{"compound": "amorphous SiO₂ surface bearing 4.1 OH groups per nm²", "system": "reaction O-H* + Mo(cht)(CO)3 → O-Mo(CO)3(cht·H)* (Mo(cht)(CO)3 = tricarbonyl(cycloheptatriene)molybdenum) at a full inhibitor layer of butylphosphonic acid (bound by BuPO3H2 + OH* → PC4H10O3* + H2O; 3.4 per nm²), 1.45 nm² cell", "method": "rev-vdW-DF2//r2SCAN+rVV10", "remark": "not checked against measurements; one patch of a glass that a learned potential made; the slab has a lower form", "ΔE_rxn (separated reactants → adsorbed products) [eV]": 1.45}
{"compound": "reaction Ir(C2H4)2(acac)* + O* → Ir(CH3C(O)CC(CH3)O)(C2H4)2* + OH* on Ir(111)", "system": "acac: acetylacetonate", "method": "optB88-vdW//rev-vdW-DF2", "remark": "this method puts whole depositions too far uphill", "reaction energy at infinite separation of the adsorbed species [eV]": -0.08}